## CuBSe$_2$(110) grown on FeBO$_3$(10-14)
r²SCAN+rVV10 with HSE06 band edges results
valence offset (film less substrate): 2.30 eV
conduction offset (film less substrate): 0.91 eV

## BaZrO$_3$(100) grown on MgGeP$_2$(001)
r²SCAN+rVV10 with HSE06 band edges results
valence offset (film less substrate): -3.01 eV
conduction offset (film less substrate): -0.42 eV

## AgAlO$_2$(10-10) grown on AgCoO$_2$(10-10)
r²SCAN+rVV10 with HSE06 band edges results
valence offset (film less substrate): 0.01 eV
conduction offset (film less substrate): 0.09 eV

## CuBr(110) grown on Si$_3$Ge(112) [diamond structure (110)]
HSE results
remark: not checked against measurements
valence offset (film less substrate): -0.64 eV
conduction offset (film less substrate): 0.70 eV

## Rb$_2$Se$_3$(110) grown on rhombohedral MoS$_2$(0001)
r²SCAN+rVV10 with HSE06 band edges results
valence offset (film less substrate): 0.58 eV
conduction offset (film less substrate): 0.72 eV

## ilmenite-type CaSnO$_3$(10-14) grown on SiGe(110)
r²SCAN+rVV10 with HSE06 band edges results
valence offset (film less substrate): -3.68 eV
conduction offset (film less substrate): 0.11 eV

## CdSnP$_2$(100) grown on InP(100), coincidence cell 2
r²SCAN+rVV10 results
remark: not checked against measurements
valence offset (film less substrate): 0.06 eV
conduction offset (film less substrate): -0.15 eV

## CuAlSe$_2$(103) grown on CuInSe$_2$(103)
r²SCAN+rVV10 with HSE06 band edges results
remark: not checked against measurements
valence offset (film less substrate): -0.29 eV
conduction offset (film less substrate): 1.28 eV

## InAs(110) grown on CdZnTe$_2$(100) [zincblende (110)], coincidence cell 3
r²SCAN+rVV10 with HSE06 band edges results
remark: this method missed its lab check
valence offset (film less substrate): 0.14 eV
conduction offset (film less substrate): -1.10 eV

## P-3m1 SnSe2(0001) on I4/mmm Ca4P2O(001)
r²SCAN+rVV10 with HSE06 band edges results
valence offset (film less substrate): -0.70 eV
conduction offset (film less substrate): -1.47 eV

## Li$_2$PdO$_2$(001) grown on LaN(100)
r²SCAN+rVV10 with HSE06 band edges results
valence offset (film less substrate): -1.88 eV
conduction offset (film less substrate): 0.73 eV

## trigonal SiO$_2$(01-11) grown on InP(110)
r²SCAN+rVV10 with HSE06 band edges results
valence offset (film less substrate): -3.42 eV
conduction offset (film less substrate): 3.07 eV

## Sc$_2$O$_3$(100) grown on Sr$_3$GeO(010)
r²SCAN+rVV10 with HSE06 band edges results
valence offset (film less substrate): -4.74 eV
conduction offset (film less substrate): 0.29 eV

## AlSb(111)B grown on InP(111)A, coincidence cell 3
r²SCAN+rVV10 with dielectric-dependent hybrid r²SCAN band edges results
remark: not checked against measurements
valence offset (film less substrate): 0.76 eV
conduction offset (film less substrate): 0.90 eV

## SrTiO$_3$(110) grown on YScO$_3$(100)
r²SCAN+rVV10 with HSE06 band edges results
valence offset (film less substrate): 0.27 eV
conduction offset (film less substrate): -2.70 eV

## I-42d CaGeN2(101) on C2/c SrAl4O7(100)
r²SCAN+rVV10 with HSE06 band edges results
valence offset (film less substrate): 2.01 eV
conduction offset (film less substrate): 0.42 eV

## PbTi$_3$O$_7$(001) grown on BP(111)B
r²SCAN+rVV10 with HSE06 band edges results
valence offset (film less substrate): -2.05 eV
conduction offset (film less substrate): -0.71 eV

## InGaP$_2$(112) [zincblende (110)] grown on ZnGeAs$_2$(110), coincidence cell 2
r²SCAN+rVV10 results
remark: not checked against measurements
valence offset (film less substrate): -0.42 eV
conduction offset (film less substrate): 0.37 eV

## TcP$_3$(100) grown on Ca$_2$PI(10-11)
r²SCAN+rVV10 with HSE06 band edges results
valence offset (film less substrate): 0.38 eV
conduction offset (film less substrate): -1.00 eV

## AlF$_3$(01-12) grown on HoN(100)
r²SCAN+rVV10 with HSE06 band edges results
remark: 4f levels left out
valence offset (film less substrate): -9.50 eV
conduction offset (film less substrate): 0.42 eV

## monoclinic Al$_2$O$_3$(100) grown on PdSe$_2$(001)
r²SCAN+rVV10 with HSE06 band edges results
valence offset (film less substrate): -2.63 eV

## I4/mmm La2O2Te(101) on P42/nmc HfO2(101)
r²SCAN+rVV10 with HSE06 band edges results
valence offset (film less substrate): 3.99 eV
conduction offset (film less substrate): 0.30 eV

## BaSrTi$_2$O$_6$(100) [perovskite (110)] grown on RbErO$_2$(10-11)
r²SCAN+rVV10 with HSE06 band edges results
remark: 4f levels left out
valence offset (film less substrate): 0.14 eV
conduction offset (film less substrate): -1.64 eV

## C2/m HgCdO2(100) on Pmc21 AlGaN2(010) [wurtzite (10-10)]
r²SCAN+rVV10 with HSE06 band edges results
valence offset (film less substrate): -0.06 eV
conduction offset (film less substrate): -2.60 eV